First-principles data

1. PbNa4Si2S6 (C2): r²SCAN shifted to the HSE06 gap with spin–orbit coupling refractive index in the long-wavelength limit 2.28, electronic dielectric constant 5.20, real refractive index (589 nm) 2.43, long-wavelength refractive-index anisotropy 0.099, birefringence at a wavelength of 589 nm 0.122, ν_d 10
2. C5H4CdN10 (P-1): r²SCAN+rVV10 average atomic basin volume of cadmium from Bader analysis 15.1 Å^3, average atomic basin volume of carbon from Bader analysis 8.4 Å^3, average atomic basin volume of nitrogen from Bader analysis 14.1 Å^3, average atomic basin volume of hydrogen from Bader analysis 5.7 Å^3
3. Ga4PdRuSc2 (Amm2): DFT (r2SCAN) unscreened Drude plasma frequency ħω_p 3.95 eV, lowest principal unscreened plasma frequency 3.26 eV, lowest plasmon frequency 14.63 eV, localised surface plasmon Q factor (−ε_1/ε_2) for 633 nm light 0.06, solar absorptance α_s (opaque) 42 %, light transmittance τ_v of a 10 nm layer 29 %
4. BaCdSbH (P4/nmm): r²SCAN+rVV10 occupation n_5p per Sb atom 4.6, antimony 5p band centre (filled states only, valence band top at zero) -2.27 eV, occupation n_1s per H atom 1.6, hydrogen 1s band centre (filled states only, valence band top at zero) -2.67 eV